Computed values

BiGa2RuO8 in Cmmm | r²SCAN | mean Bader charge (Bi) 2.58 e | mean Bader charge (Ga) 2.04 e | mean Bader charge (Ru) 2.13 e | mean Bader charge (O) -1.10 e
MgAg5Au6 in Cmmm | r²SCAN | volume 17.3 Å³/atom
Ca4Pd3Zn in I4/mcm | r²SCAN | quadrupole coupling size (Zn) 4.19 MHz | highest NQR line (Zn) 1.26 MHz
LaScPt2Cu in I-4m2 | r²SCAN | mean interband ε2 from 800 to 2500 nm 37
orthorhombic HfPt$_{6}$Zn$_{5}$ in Cmmm, orthorhombic | r²SCAN | interband ε2 (0.5 eV) 36 | interband ε2 (0.75 eV) 30 | interband ε2 (1 eV) 29 | interband ε2 (1.25 eV) 31 | interband ε2 (1.5 eV) 21 | interband ε2 (2 eV) 19
D0a TiCu$_{3}$ | r²SCAN | electrons per atom (filled shells, Ti 3d) 3.1 | band centre from the Fermi level (filled shells, Ti 3d) -2.15 eV | electrons per atom (filled shells, Cu 3d) 9.7 | band centre from the Fermi level (filled shells, Cu 3d) -3.44 eV
tetragonal Ba$_{2}$Au$_{3}$InSb$_{4}$ in P-4m2, tetragonal | r2SCAN+rVV10 | plasma frequency 4.44 eV | rms Fermi velocity 8.57 ×10⁵ m/s | resistivity times mean free path 23.1 ×10⁻¹⁶ Ω m² | lowest plasma frequency 1.27 eV | highest plasma frequency 5.36 eV | resistivity times mean free path along best axis 16.2 ×10⁻¹⁶ Ω m²
orthorhombic Ca$_{2}$CdBiP in Cmc2$_{1}$, orthorhombic | r2SCAN shifted to the HSE06 gap+SOC | refractive index at 589 nm (along a) 3.80 | refractive index at 589 nm (along b) 4.21 | refractive index at 589 nm (along c) 4.23